1. monoclinic BaSeAsPO8 (No. 8): DFT-HSE06 (remark: doubtful: the cell and its end members may not have kept one structure) energy of mixing from BaSeP2O8 and BaSeAs2O8 in the C2/m structure 1.588 meV/atom